Task: estimate the SCAN+rVV10 result for the (010) facet of Ag2TlAsS4 [I222] (t_film = 13.6 Å) (remark: doubtful: it includes the strain energy of another functional's geometry).
Answer: surface formation energy 0.29 J m⁻²